Calculated properties

rev-vdW-DF2 gives the reaction Al(C2H5)(acac)* → Al(acac)* + C2H5* on Al/Ir-terminated IrAl(110) (acac: acetylacetonate) an aluminum-carbon distance in the activated complex (bond being broken) of 2.77 Å, a ν‡ (magnitude of the imaginary frequency, fixed slab) of 43 1/cm, a net charge on the adsorbate at the saddle point (Bader partitioning) of 1.01 e and a zero-point energy correction to the forward activation energy of 0.02 eV.
rev-vdW-DF2 gives the reaction Al(C2H5)2(EtCp)* → Al(C2H5)(EtCp)* + C2H5* on Al/Co-terminated CoAl(110) an aluminum-carbon distance in the activated complex (bond being broken) of 2.51 Å, a ν‡ (magnitude of the imaginary frequency, fixed slab) of 87 1/cm, a net charge on the adsorbate at the saddle point (Bader partitioning) of -0.67 e and a zero-point energy correction to the forward activation energy of -0.03 eV.
rev-vdW-DF2 predicts that AlH(CH3)Cl(ads) → AlHCl(ads) + CH3(ads) on Al3Ta(110) with Al termination has an aluminum-carbon distance in the activated complex (bond being broken) of 2.67 Å, a ν‡ (magnitude of the imaginary frequency, fixed slab) of 57 1/cm, a net charge on the adsorbate at the saddle point (Bader partitioning) of -0.98 e and a zero-point energy correction to the forward activation energy of -0.03 eV.
rev-vdW-DF2 gives the reaction Al(CH3)BrCl* → AlBrCl* + CH3* on Al-terminated γ-TiAl(110) an aluminum-carbon distance in the activated complex (bond being broken) of 2.69 Å, a ν‡ (magnitude of the imaginary frequency, fixed slab) of 78 1/cm, a net charge on the adsorbate at the saddle point (Bader partitioning) of -1.46 e and a zero-point energy correction to the forward activation energy of -0.01 eV.
rev-vdW-DF2 predicts that the reaction Al(N(CH3)2)(MeCp)* → Al(N(CH3)2)* + (MeCp)* on Al/Sc-terminated Al3Sc(111) (remark: the surface itself rearranges) has an aluminum-carbon distance in the activated complex (bond being broken) of 2.58 Å, a ν‡ (magnitude of the imaginary frequency, fixed slab) of 42 1/cm and a zero-point energy correction to the forward activation energy of -0.01 eV.
rev-vdW-DF2 predicts that the reaction AlH(Cp)* → AlH* + (Cp)* on Al-terminated θ-CuAl2(001) has an aluminum-carbon distance in the activated complex (bond being broken) of 2.65 Å, a ν‡ (magnitude of the imaginary frequency, fixed slab) of 25 1/cm, a net charge on the adsorbate at the saddle point (Bader partitioning) of -0.72 e and a zero-point energy correction to the forward activation energy of -0.06 eV.
rev-vdW-DF2 predicts that the reaction Al(acac)(CH3)* → Al(acac)* + CH3* on Mo(110) (acac: acetylacetonate) has an aluminum-carbon distance in the activated complex (bond being broken) of 2.62 Å, a ν‡ (magnitude of the imaginary frequency, fixed slab) of 149 1/cm, a net charge on the adsorbate at the saddle point (Bader partitioning) of -1.25 e and a zero-point energy correction to the forward activation energy of -0.07 eV.
rev-vdW-DF2 predicts that the reaction Al(CH3CH(CH2)CH3)(iPr-amd)* → Al(iPr-amd)* + CH3CH(CH2)CH3* on Al/Ni-terminated NiAl(110) (iPr-amd: N,N'-diisopropylacetamidinate) has an aluminum-carbon distance in the activated complex (bond being broken) of 3.06 Å, a ν‡ (magnitude of the imaginary frequency, fixed slab) of 54 1/cm, a net charge on the adsorbate at the saddle point (Bader partitioning) of 0.15 e and a zero-point energy correction to the forward activation energy of -0.05 eV.